DFT results

With PBE0-D3(BJ)//ωB97X-D3(BJ), we obtain for the gas-phase dissociative ionization e⁻ + SiH(NMe2)2 → Si(NMe2)2 + H⁺ + 2 e⁻ (remark: not checked against measurements) a reaction threshold energy from thermochemistry at 0 K of 15.56 eV.

Calculations on H2O on the bare NiO(100) surface (intact molecule, surface coverage 0.73 nm^-2) with HSE06-D3//r2SCAN+rVV10 (remark: not checked against measurements; no Hubbard U) yield an E_ads (negative for stable adsorption) of -0.61 eV.

Calculations on the reaction CH3NCH* → CH2NCH* + H* on Hf/N-terminated HfN(100) with r2SCAN+rVV10//rev-vdW-DF2 (remark: not checked against measurements; the program warned about an electronic state) yield a reaction energy E_rxn, non-interacting separate adsorbates of 0.29 eV.

Calculations on wurtzite AlN alloyed with Be and Hf at 12.5% and 12.5% of the cation sites, respectively (0 GPa, Al36Be6Hf6N48 quasirandom supercell, single configuration) with DFT-HSE06 (remark: not checked against measurements) yield an a-axis lattice parameter of 3.157 Å and a unit-cell dimension along the c axis of 4.901 Å.

With transition-state theory with Eckart tunneling on ωB97M-V//ωB97X-D3(BJ), we obtain for the gas-phase oxidative addition Rh(C2H4)2(acac) + SiH4 → RhH(C2H4)2(SiH3)(acac) (acac: acetylacetonate) (remark: this method missed its lab check on rates; may be far slower at low pressure) a log₁₀ reaction probability per collision (100 °C, high-pressure limit) of -8.3, a log₁₀ reaction probability per collision (200 °C, high-pressure limit) of -7.5, a log₁₀ reaction probability per collision (300 °C, high-pressure limit) of -6.9 and a log₁₀ reaction probability per collision (400 °C, high-pressure limit) of -6.5.

Calculations on a single gas-phase pair of neutral Sb and Ta atoms (lowest state found, head-on (180° c.m. scattering), c.m. energies) with scalar-relativistic Hartree-Fock (remark: not checked against measurements; lacks spin-orbit coupling, which matters here) yield a closest-approach distance at 1 eV of 2.223 Å, a closest-approach distance at 3 eV of 2.081 Å, a closest-approach distance at 10 eV of 1.844 Å, a closest-approach distance at 30 eV of 1.572 Å and a closest-approach distance at 100 eV of 1.263 Å.

Calculations on the reaction C2H4* → CH2CH* + H* on Cu(111) with RPBE//rev-vdW-DF2 (remark: not checked against measurements) yield a reaction energy E_rxn, non-interacting separate adsorbates of 0.81 eV.

With ωB97M-V//ωB97X-D3(BJ), we obtain for the gas-phase dissociation TiCl(NMe2)⁻ → Ti(NMe2)⁻ + Cl (remark: not checked against measurements; a ground state's spin is unsure) a ΔE_diss(0 K) of 5.16 eV.